Simulation summary

According to rev-vdW-DF2 with HSE06 band edges, a Fe interstitial (Feᵢ) in tetragonal ordered Mg₀.₅Zn₀.₅Se [P-4m2, tetragonal] (ordered structure, atoms exchanged with the bulk elements) (remark: a lower state may be missing; not checked against measurements) has a defect formation energy with EF halfway between the VBM and CBM of 2.32 eV and a lowest-formation-energy charge state at midgap of 1 e.
According to one-shot HSE06 on r2SCAN+rVV10 orbitals and geometries, a free-standing (-111) film of 6 cation layers cut from monoclinic (P21/c) ZrO2 (bare, doped with 1 Ba for Zr and 1 O vacancy per 44 Å² cell, dopants in the second cation layer) (remark: not checked against measurements; the k-mesh can miss a band edge) has a depth of the valence band maximum below the vacuum level of the face near the dopants of 7.19 eV, an E_vac − E_VBM at the far surface of 7.60 eV, an electron affinity (EA) at the face closest to the dopants of 2.36 eV, an electron affinity (EA) at the face farther from the dopants of 2.77 eV and a calculated band-gap energy (counting any surface states) of 4.84 eV.
According to PBE0-D3(BJ)/SMD//B3LYP-D4, Si cluster model Si(SiH₃)₂F-H undergoing Si-H oxidation by aqueous ClO⁻ (3 additional explicit water molecules, 1 M etchant, stepwise oxidation) (remark: this method missed its lab check; the change with temperature is unreliable; only the oxidant's O transfer was searched, and its Cl transfer may be much faster) has a log10(k_Eyring/s⁻¹) per bond at 80 °C with 1 mol/L etchant of 5.3.
According to HSE06 on r2SCAN geometries, an H atom (of a hydroxyl; nearest O at 0.976 and 2.04 Å; its O has Zn at 1.94 Å (which has 4 O), In at 2.14 Å (5 O)) at interstitial H (charge -1; as a hydroxyl; nearest metals Zn at 2.3 Å, In at 2.5 Å, Ga at 2.8 Å, In at 3.0 Å and Zn at 3.2 Å) in amorphous indium gallium zinc oxide with an atomic ratio of In:Ga:Zn = 5:1:6 (remark: such values missed their lab check, which had only other elements; a learned potential made the glass; it may ionize in a larger cell; metals trap two of the electrons, and in HSE06 such forms are almost never as stable as charge +1; includes a lasting rearrangement of the glass) has a ²H quadrupole coupling constant C_Q of 0.265 MHz and a quadrupole asymmetry parameter η of 0.08.
According to r2SCAN, a Ga atom (bonded to 4 O; 3.50 Å from the defect) at an O vacancy holding one H (charge -1; as H on metal; the missing O was bonded to 1 In and 2 Ga; nearest metals Ga at 1.3 Å, Ga at 2.0 Å, In at 2.2 Å, Ga at 3.5 Å and Ga at 3.6 Å) in amorphous indium-gallium oxide (1:5 In:Ga) (remark: such values missed their lab check; a learned potential made the glass; metals trap two of the electrons, and in HSE06 such forms are almost never as stable as charge +1) has a NQCC C_Q for Ga-71 of 26.7 MHz and a quadrupole asymmetry parameter η of 0.86.
At the r2SCAN+rVV10 on rev-vdW-DF2 geometries level, an ordered monolayer of the sulfonic acid C10H5F17O3S (R-SO3H → RSO3* + H*, R = 1H,1H,2H,2H-perfluorodecyl, H* on a surface anion) on bare GaN(10-10) (remark: this kind of calculation missed its lab check) shows an energetically most favorable coverage on a per-molecule basis (out of 2.03, 2.43 and 3.04) of 2.03 molecules/nm².
At the HSE06 level, the complex formed by a vacant C site and a Sc-on-Si substitution (VC–ScSi) in 4H-silicon carbide (4H polytype, charge 0, spin 1/2, on the hexagonal site of C and the quasi-cubic site of Si, about Cs symmetry, nucleus: Si with 3 C at 1.86 to 1.88 Å, with the most spin) (remark: the isotropic part lacks core polarization) shows a ²⁹Si A-tensor principal component of least magnitude of -174 MHz, an intermediate-magnitude principal value of the ²⁹Si hyperfine tensor of -176 MHz and a ²⁹Si principal hyperfine coupling constant of largest magnitude of -302 MHz.
At the r2SCAN on HSE06 geometries level, the complex formed by a vacant Y site and a Ge-on-Y substitution (VY–GeY) in cubic yttria [Ia-3, cubic] (q = -1, S = 1/2, 6-fold and 6-fold coordinated Y sites with mean O–Y distances of 2.28 and 2.28 Å, approximate C1 symmetry) (remark: this charge is never the stable one) shows a total spin-up minus spin-down population of the Ge atoms of 0.00 electrons, a total spin-up minus spin-down population of the O atoms of 1.03 electrons and a total spin-up minus spin-down population of the Y atoms of -0.02 electrons.
At the HSE06 level, a N-on-O substitution (NO) in rutile stannic oxide (total magnetic moment 2 μB for q = +1 and 1 μB for q = 0) (remark: one charge is never the lowest (negative U)) shows a (+/0) CTL above the VBM of 0.32 eV and a (+/0) CTL below the CBM of 2.54 eV.
At the PBEsol (partly with r2SCAN force constants) + T-matrix and Boltzmann transport level, a Mg-on-In substitution (MgIn) in rhombohedral indium gallium zinc oxide (ZnInGaO₄) [R3m, rhombohedral] (ordered approximant, net defect charge -1 e, 1×10²⁶ defects/m³, e-ph scattering omitted) (remark: the same calculation in r2SCAN missed its lab check on dopants that give free carriers; the defect's scattering is probably a little low; the real, disordered material conducts heat much less well) shows a c-axis lattice thermal conductivity κL at 300 K of 15.9 W m⁻¹ K⁻¹.
At the transition-state theory with Eckart tunneling on ωB97M-V//ωB97X-D3(BJ) level, the gas-phase silylation Hf(N(CH3)2)3Cp + Si2H6 → Hf(N(CH3)2)2(SiH3)Cp + SiH3N(CH3)2 (remark: not checked against measurements) shows a log10 of the per-collision reaction probability at 100 °C in the high-pressure limit of -19.2, a log10 of the per-collision reaction probability at 200 °C in the high-pressure limit of -16.8, a log10 of the per-collision reaction probability at 300 °C in the high-pressure limit of -15.2 and a log10 of the per-collision reaction probability at 400 °C in the high-pressure limit of -14.1.
According to r2SCAN on HSE06 geometries, Hf on Al's site next to Ti on Al's site in wurtzite AlN [P63mc] (charge -1, spin 3/2, about C1 symmetry, nucleus: Al with 4 N at 1.85 to 1.92 Å, 2.93 Å from the atom with the most spin) (remark: the ground state is unsure) has an e²qQ/h of ²⁷Al of -3.97 MHz and a Voronoi spin population of the atom of 0.113 electrons.
According to r2SCAN+rVV10, zinc-blende-type AlN alloyed with Be and Ti at cation fractions of 12.5% and 12.5%, respectively (zero external stress, random alloy modelled by one Al₃₆Be₆Ti₆N₄₈ SQS) has a cell volume divided by the number of cation sites of 20.62 Å^3.
At the optB88-vdW//rev-vdW-DF2 level, the reaction Mo(NH)(PF3)4* → Mo(NH)(PF3)3* + PF3* on Mo/N-terminated β-Mo2N(001) (remark: this method puts whole depositions too far uphill; a bond is so stretched that an adsorbate may be little more than its pieces) shows a reaction energy relative to isolated adsorbed species, without coadsorbate interactions of -0.35 eV.
According to r2SCAN+rVV10//rev-vdW-DF2, the reaction Rh(MeCp)* + O* → Rh* + cyclo[C(CH3)(O)CHCHCHCH]* on Rh(100) (remark: this method puts whole depositions too far uphill; a ligand is bound by another atom than usual; an adsorbate's ring lies on the surface, and has nearly left its metal) has a reaction energy relative to isolated adsorbed species, without coadsorbate interactions of 0.69 eV.
According to HISS, a Zn-on-Zr substitution (ZnZr) in monoclinic zirconium dioxide [P2₁/c, monoclinic] (total magnetic moment 0 μB for q = 0 and 1 μB for q = -1) (remark: one charge is never the lowest (negative U); from an extrapolated curve; such values missed their lab check) has a relaxation energy in charge state 0, from the equilibrium geometry of charge state -1 of 4.08 eV and a relaxation energy in charge state -1, from the equilibrium geometry of charge state 0 of 4.64 eV.
According to r2SCAN, an O atom (bonded to 2 In, 1 Ga and 1 Zn; 3.98 Å from the defect) at interstitial H (charge -1; as a hydroxyl; nearest metals Zn at 2.2 Å, In at 2.4 Å, In at 2.6 Å, Zn at 2.7 Å and Zn at 2.8 Å) in amorphous indium gallium zinc oxide with an atomic ratio of In:Ga:Zn = 2:1:3 (remark: not checked against measurements; a learned potential made the glass; it may ionize in a larger cell; metals trap two of the electrons, and in HSE06 such forms are almost never as stable as charge +1; without the cell's charged background, about 0.2 eV higher per unit of positive charge; with the core hole its sign may differ) has an initial-state O 1s binding energy relative to the average for oxygen in the defect-free film of -0.14 eV and an O 1s BE shift (initial state only, same atom, defective minus pristine) of -0.01 eV.
According to r2SCAN with semicore states, an O atom (bonded to 1 In, 1 Ga and 1 Zn at 1.83 to 2.17 Å) in amorphous indium gallium zinc oxide with an atomic ratio of In:Ga:Zn = 1:3:6 (pristine structure from quench run 6) (remark: such values missed their lab check; a learned potential made the glass) has a ¹⁷O quadrupole coupling constant (C_Q) of 4.77 MHz.
At the LAK on r2SCAN geometries level, V-doped Si (Fd-3m, 3.9×10²⁰ cm⁻³, 0.781 at.% substitutional V) (neutral dopants on a regular lattice, r2SCAN cell of the dopant-free crystal, SOC off) (remark: not checked against measurements; its carriers are neither clearly free nor bound) shows a doped-to-pristine valence band velocity ratio with band folding removed, at the level reached by one hole per dopant of 0.64, a retained unfolding weight (valence band, at the level for 1 hole per dopant) of 63 %, an atom-projected V fraction of the valence band at EF for a hole density equal to the dopant density of 23 % and a share of the band on the replaced atom before doping, valence band, at the level that one hole per dopant would reach of 0.8 %.
According to r2SCAN+rVV10 on rev-vdW-DF2 geometries, an ordered monolayer of the carboxylic acid C7H5F9O2 (R-COOH → RCOO* + H*, R = 1H,1H,2H,2H-perfluorohexyl, H* on a surface anion) on pristine (101) face of TiO₂ in the anatase structure (3.45 molecules/nm², 2 per cell) (remark: this kind of calculation missed its lab check; such changes were mostly too negative) has a ΔΦ (vacuum level shift, no band bending) of 0.64 eV.
According to rev-vdW-DF2, the elementary step MoI* + H* → Mo* + HI* on Mo₅Si₃(110) with Si termination (remark: this method puts whole depositions too far uphill) has a reaction energy relative to isolated adsorbed species, without coadsorbate interactions of 2.60 eV.
According to PBEsol on r2SCAN geometries, an Os-on-N substitution (OsN) in cubic titanium mononitride (TiN) [Fm-3m, cubic] (element-rich limits at μi = μi(pure element) or where a vacancy formation energy reaches zero, other compounds neglected) (remark: not checked against measurements) has a heat of solution of bulk osmium at the Ti-rich limit of 6.97 eV and a heat of solution of bulk osmium at the N-rich limit of 9.51 eV.
At the r2SCAN-D4//ωB97X-D3(BJ) level, the gas-phase oxidative addition IrCp + CH3OH → IrH(CH3O)Cp (remark: the same calculation in ωB97M-V missed its lab check on activation energies; strong spin-orbit coupling is left out) shows a H(TS) − H(separated reactants) at 298 K on the triplet (S = 1) surface of -76.0 kJ/mol.
At the RPBE on r2SCAN geometries level, a Sb-on-Pt substitution (SbPt) in cubic platinum dialuminide (PtAl₂) [Fm-3m, cubic] (remark: not checked against measurements) shows a solution energy of Sb relative to bulk Sb and bulk Pt of 2.45 eV.